Simulation summary

Compound, Symmetry, System, experiment, Functional, Remark, Hole mass (harmonic mean over directions) [m_e]
Cd3Mg2Te5, R3m, -, -, WC, -, 0.254
lead monotelluride, "P63mc, hexagonal", at the lattice parameters of HgTe, unstrained PbTe (Fm-3m): hole mass 0.2 m_e (overall value), WC, doubtful: the gap is so narrow that the bands may be inverted, 0.309